Calculated properties

Compound  System  Theory  Remark  Nuclear quadrupole coupling constant C_Q of ¹⁷O [MHz]  Asymmetry parameter η of the electric field gradient tensor
non-crystalline InGaZnO4 formed by cooling at 3 kelvin per picosecond  O atom (neighbours Ga at 1.87 Å (which has 5 O), In at 2.10 Å (5 O), In at 2.12 Å (4 O); 2.5 Å from the defect) at an O vacancy holding two H (charge 0; as two H on metals; the missing O was bonded to 3 In and 1 Zn; nearest metals Zn at 1.9 Å, In at 2.2 Å, In at 2.2 Å, In at 2.3 Å and Ga at 3.1 Å)  LAK on r²SCAN geometries  such values missed their lab check; a learned potential made the glass  4.54  0.37